Simulation summary

compound; symmetry; system; method; E_kink(unrelaxed) − E_kink(relaxed) [meV]; total coordination deficit per kink relative to the straight step (r_cut = 2.94 Å)
Co; No. 225; kink in the A step (close-packed, with a square microfacet) on the (111) surface, from the unreconstructed (9 7 13) vicinal surface, kink spacing 6.1 Å, terrace width 8.2 Å; PBEsol; 31; 1